Calculated properties

Compound & Space group & System & experiment & Functional & Remark & Result \\
\hline
Te & Pm-3m & - & Te (P3121): shear modulus 16.7 GPa (polycrystal, 298 K), Young's modulus 41 GPa; Te (hexagonal, P3121): Poisson's ratio 0.33 & PET-MAD-S 1.6 (machine-learned potential) & - & shear modulus (Hill average) 8.51 GPa; Young's modulus (Hill average) 24.10 GPa; elastic constant C11 90.52 GPa; elastic constant C12 26.43 GPa; elastic constant C44 1.91 GPa; Poisson's ratio (Hill average) 0.416 \\
ordered Ge0.375Si0.625 & Cmm2 & at 2 GPa & - & Tersoff (force field) & without LO-TO splitting & top optical phonon 531 cm-1 \\
PbCl2-type ThO2 & - & - & - & SevenNet-l3i5 (machine-learned potential) & - & energy relative to the fluorite structure 154.1 meV/atom \\
spinel Ga2MnO4 & - & - & ordered moment 3.6 μB (cubic, for Mn, 4.2 K) & r2SCAN & not the ground state & largest spin moment on one atom 4.464 μB \\
NbCr2TiO8 & Cmmm & - & - & optB88-vdW & - & density of states within about 0.4 eV of the Fermi level 0.250 states/eV per atom; spin polarisation near the Fermi level 99.48 %; largest spin moment on one atom 2.362 μB \\
ZnSnO3 & R3m & +2.4% biaxial strain in the (0001) plane, other dimensions held & - & LDA & - & lowest optical phonon at the zone centre (negative if imaginary) 124.6 cm⁻¹ \\
WO3 & Cmcm & +3.6% uniaxial strain along [001] & - & TPSS & doubtful & hole mass (harmonic mean over directions) 1.729 m_e \\
AlTiO3 & R32 & - & - & SevenNet-0 (machine-learned potential) & - & energy of formation -2.92 eV/atom \\
Ni3Fe3C2 & C2 & -1.5% uniaxial strain along [001] & - & PET-OMat-S (machine-learned potential) & - & volume 9.8 Å³/atom \\
AgAlTe2 & P3m1 & - & - & SevenNet-0 (machine-learned potential) & - & elastic constant C44 6.66 GPa; Poisson's ratio (Hill average) 0.411; longitudinal speed of sound in a polycrystal 3.095 km/s; transverse speed of sound in a polycrystal 1.203 km/s; elastic Debye temperature 127.8 K \\
AlScBN3 & P3m1 & - & - & PBEsol & doubtful & mean electron mass 2.37 m_e \\
SnHfO4 & P-4m2 & - & - & PBE & - & density 8.565 g/cm³; mean distance to the nearest neighbour 2.051 Å; lattice constant a 3.597 Å; lattice constant c 5.413 Å; mean distance from the Sn site to its 4 nearest neighbours 2.060 Å \\